| Formula | Symmetry | Functional | Remark | Lowest optical-branch frequency at the BZ center (negative for an imaginary mode) [cm-1] |
|---|---|---|---|---|
| tetragonal SrGaAlSe4 | P4/nbm, no. 125 | DFT-PBEsol | - | 47.58 |
| rhombohedral ordered Mg0.5Cd0.5Se0.75Te0.25 | R3m, no. 160 | MACE-MPA-0+D3(BJ) (machine-learned potential) | - | 22.63 |
| monoclinic CsVSe2 | C2/c, no. 15 | DFT-PBEsol | - | 38.26 |
| monoclinic RhSnTe | P21/c, no. 14 | DFT-PBEsol | - | 62.37 |
| orthorhombic GdPd2Si | Pnma, no. 62 | DFT-PBEsol | - | 53.82 |
| orthorhombic Ba3Ag5 | Cmcm, no. 63 | MACE-MPA-0 (machine-learned potential) | - | 23.16 |
| cubic ScPdAuZn | F-43m, no. 216 | DFT-PBEsol | - | 86.82 |
| monoclinic FeAs4 | C2/m, no. 12 | SevenNet-l3i5 (machine-learned potential) | - | 80.76 |
| tetragonal ScZrTaO6 | P42nm, no. 102 | DFT-PBEsol | - | 62.34 |
| Au5Ag6Zn | Immm | PET-OMat-S (machine-learned potential) | - | 43.43 |
| rhombohedral Cs2K2HgSb2 | R-3m, no. 166 | DFT-PBEsol | - | 20.24 |
| tetragonal MgB2S4 | I4/m, no. 87 | MACE-MPA-0 (machine-learned potential) | - | 82.28 |
| monoclinic PdAgS4 | P2/c, no. 13 | DFT-PBEsol | - | 50.83 |
| orthorhombic Sc5Sb4Se | Immm, no. 71 | PET-OMat-S (machine-learned potential) | - | 52.11 |
| Na2HgF4 | C2/m | SevenNet-0 (machine-learned potential) | - | 63.60 |
| rhombohedral HfTa2MoC3 | R3m, no. 160 | SevenNet-l3i5 (machine-learned potential) | - | 67.09 |
| monoclinic La2AgF8 | C2/m, no. 12 | SevenNet-l3i5 (machine-learned potential) | - | 48.73 |
| tetragonal Mn3Co7 | P4/mmm, no. 123 | PET-OMat-S (machine-learned potential) | not the ground state | 78.00 |
| hexagonal Mg3Y3RhPd2 | P-62m, no. 189 | DFT-PBEsol | - | 88.96 |
| CdHg4SSe4 | Imm2 | SevenNet-l3i5 (machine-learned potential) | - | 19.64 |
| YRh4Ge2 | P42/mnm | PET-OMAD-S (machine-learned potential) | - | 82.31 |
| cubic WMn2Si | Fm-3m, no. 225 | DFT-PBEsol | - | 195.5 |
| rhombohedral CdAt2 | R-3m, no. 166 | DFT (LDA) | - | 14.21 |
| RhCo3 | P4/mmm | MACE-MPA-0 (machine-learned potential) | - | 123.6 |